DFT results

[r²SCAN] Fe6C (space group P-3m1): largest atomic moment = 2.57 μB, magnetisation = 2.33 T, size of the spin polarisation at Fermi level = 49 %, lead of parallel spins over the best other order = 91 meV per magnetic atom
[r2SCAN+rVV10] Sc7As3S6 (space group P-31m): volume = 21 Å³/atom